DFT results

## La₂Ni₅Cu₅ (Amm2), -4.5% equibiaxial strain in (001), other strain components zero
optB88-vdW results
density of states within about 0.4 eV of the Fermi level: 0.478 states/eV per atom

## Pt₄Bi₇Sb (R3)
PBEsol results
density of states within about 0.4 eV of the Fermi level: 0.340 states/eV per atom

## CuNiSe₂ (P3m1), biaxially strained by -2% in the (0001) plane
LDA results
density of states within about 0.4 eV of the Fermi level: 0.537 states/eV per atom

## CdMnO₂ (P3m1)
LDA results
density of states within about 0.4 eV of the Fermi level: 0.187 states/eV per atom
spin polarisation near the Fermi level: 55.56 %
largest spin moment on one atom: 4.477 μB

## Hf₂ZrNbO₈ (Pmm2), biaxially strained by +1% in the (001) plane
PBE results
remark: doubtful: the average over energy may be far from the value at the Fermi level itself, and can even change the other way
density of states within about 0.4 eV of the Fermi level: 0.256 states/eV per atom

## Fe5CdO8 (F-43m)
PBE results
density of states within about 0.4 eV of the Fermi level: 0.540 states/eV per atom
spin polarisation near the Fermi level: -40.04 %
largest spin moment on one atom: 3.828 μB

## InAu3O2 (Pmma), +2.25% uniaxial strain along [001], other dimensions held
rev-vdW-DF2 results
density of states within about 0.4 eV of the Fermi level: 0.187 states/eV per atom

## Ti₃Nb₂WN₆ (Cmmm)
revTPSS results
density of states within about 0.4 eV of the Fermi level: 0.478 states/eV per atom

## Co₄Pt₂TiNiAl₈ (Imm2), biaxially strained by +1% in the (001) plane
optB88-vdW results
density of states within about 0.4 eV of the Fermi level: 0.543 states/eV per atom

## GeSi₅C₅Sn (P3m1), biaxially strained by +2.4% in the (0001) plane
rev-vdW-DF2 results
density of states within about 0.4 eV of the Fermi level: 0.162 states/eV per atom
energy relative to the unstrained cell: 19.41 meV/atom
mean in-plane stress, positive in tension: 9.551 GPa

## cubic Heusler Mn₃Ga, alternating spin-up and spin-down (110) planes
PBEsol results
density of states within about 0.4 eV of the Fermi level: 1.213 states/eV per atom
largest spin moment on one atom: 1.853 μB
energy relative to the ferromagnetic start: -23.60 meV per Mn atom
experimental value: Mn3Ga (D0_22, I4/mmm): ordered moment 3.29 μB (for Mn, 2b site, total magnitude, tilted 21 deg from c-axis, neutron diffraction)

## ordered Ni₂Ge₀.₂₅Si₀.₇₅ (Imm2)
PBE results
density of states within about 0.4 eV of the Fermi level: 0.508 states/eV per atom

## Td-WTe₂, +2% uniaxial deformation along [010], cell otherwise fixed
vdW-DF-C09 results
density of states within about 0.4 eV of the Fermi level: 0.299 states/eV per atom

## Hf₂SSe₂Te (Cm), +2.4% axial strain in the [001] direction
PBE+D3(BJ) results
remark: doubtful
density of states within about 0.4 eV of the Fermi level: 0.148 states/eV per atom

## Ti2CrN3 (C2/m), +1.5% shear strain between [010] and [001]
PBEsol results
density of states within about 0.4 eV of the Fermi level: 0.460 states/eV per atom
spin polarisation near the Fermi level: -7.53 %
largest spin moment on one atom: 1.498 μB
energy relative to the unstrained cell: 1.162 meV/atom
shear stress: 2.747 GPa

## Sr₂PdAu₃Ge₄ (C222)
LAK results
density of states within about 0.4 eV of the Fermi level: 0.369 states/eV per atom

## ThTiB₄ (Cmmm)
LAK results
density of states within about 0.4 eV of the Fermi level: 0.286 states/eV per atom

## Nb₆AlSiC₄ (P6̄m2), shear strain of +1.5% between the [112̄0] and [11̄00] directions
r²SCAN results
density of states within about 0.4 eV of the Fermi level: 0.362 states/eV per atom
energy relative to the unstrained cell: 1.122 meV/atom
shear stress: 1.803 GPa

## TiMoCo₄ (P6̄m2), shear strain of +2.4% between the [0001] and [11̄00] directions
PBE results
density of states within about 0.4 eV of the Fermi level: 1.534 states/eV per atom
spin polarisation near the Fermi level: -6.44 %
largest spin moment on one atom: 1.013 μB
energy relative to the unstrained cell: 1.545 meV/atom
shear stress: 1.686 GPa

## Ir₃CuAl₁₂ (Pmm2), at 5 GPa
r²SCAN results
density of states within about 0.4 eV of the Fermi level: 0.218 states/eV per atom

## PbSi₅C₃Ge₃ (P3m1), +1.5% axial strain in the [11̄00] direction
GFN1-xTB (tight binding) results
density of states within about 0.4 eV of the Fermi level: 0.104 states/eV per atom
energy relative to the unstrained cell: 1.444 meV/atom
uniaxial stress, positive in tension: 1.745 GPa

## RhCo (R-3m)
PBE results
density of states within about 0.4 eV of the Fermi level: 1.427 states/eV per atom
spin polarisation near the Fermi level: -19.50 %
largest spin moment on one atom: 1.737 μB

## InB₇N₈ (P6̄m2)
LDA results
remark: doubtful
density of states within about 0.4 eV of the Fermi level: 0.062 states/eV per atom

## Co₂Ni₃CuAl₆ (Cm), -4.5% uniaxial deformation along [001], cell otherwise fixed
PBE results
density of states within about 0.4 eV of the Fermi level: 0.487 states/eV per atom
uniaxial stress, positive in tension: -15.84 GPa

## Hf₂Ta₃WC₆ (Cm), biaxially strained by +2% in the (001) plane
PBE results
density of states within about 0.4 eV of the Fermi level: 0.316 states/eV per atom
energy relative to the unstrained cell: 16.40 meV/atom
mean in-plane stress, positive in tension: 11.31 GPa

## ordered Ta₀.₅Nb₀.₅Co₂ (P6̄m2), nonmagnetic calculation
r²SCAN results
density of states within about 0.4 eV of the Fermi level: 1.341 states/eV per atom

## AgLi3O8 (Amm2)
revPBE+D3(BJ) results
density of states within about 0.4 eV of the Fermi level: 0.346 states/eV per atom

## ordered Mg₇Al₀.₅Ga₀.₅ (Amm2), shear strain of +3% between the [100] and [001] directions
r²SCAN results
density of states within about 0.4 eV of the Fermi level: 0.357 states/eV per atom

## spinel Co₂SiO₄
PBE results
density of states within about 0.4 eV of the Fermi level: 0.577 states/eV per atom
spin polarisation near the Fermi level: -99.53 %
largest spin moment on one atom: 2.552 μB
experimental value: Co2SiO4 (Pnma): ordered moment 3.87 μB (single crystal, for Co, Co1 site (4a), neutron diffraction)

## Nb₃WO₈ (Cmmm), biaxially strained by +0.75% in the (100) plane
SCAN results
density of states within about 0.4 eV of the Fermi level: 0.408 states/eV per atom

## Ir3Ge7 (Im-3m), +1% uniaxial strain along [001]
r²SCAN results
density of states within about 0.4 eV of the Fermi level: 0.171 states/eV per atom
energy relative to the unstrained cell: 1.165 meV/atom
uniaxial stress, positive in tension: 2.374 GPa

## Ti3O5 (C2/m), +0.5% biaxial strain in the (100) plane
PBE results
density of states within about 0.4 eV of the Fermi level: 0.406 states/eV per atom